Computed values

| compound | space group | system | functional | elastic-constant Debye temperature TD [K] |
|---|---|---|---|---|
| Pb3ZnSe2Te2 | Pmm2 | - | DFT-PBEsol | 176.4 |
| Sr2Mg2ZnHg3Si4 | Cm | constrained to the Sr2Mg2ZnCu3Si4 lattice | DFT-PBEsol | 305.8 |